Simulation summary

crystal, symmetry, system, functional, remark, result, expt.
NiZn5O6, P3m1, ε_biax = -1% in the (0001) plane, DFT-PBEsol, -, spin polarization near the Fermi level -77.24 %; average in-plane stress (tensile positive) -1.726 GPa, -
spinel-type Fe2AlO4, -, under +2.4% shear between [001] and [110], DFT-PBEsol, "doubtful: the average over energy may be far from the value at the Fermi level itself, and can even change the other way", spin polarization near the Fermi level -71.39 %, -
TiPt6Si6, P6/mmm, at 10 GPa, DFT-PBEsol, -, spin polarization near the Fermi level 3.13 %; largest atomic spin magnetic moment 0.273 μ_B, -
CoF3, R-3c, -, DFT-PBE, -, spin polarization near the Fermi level -58.42 %; largest atomic spin magnetic moment 1.843 μ_B, "ordered moment 4.4 μB (for Co, 4.2 K)"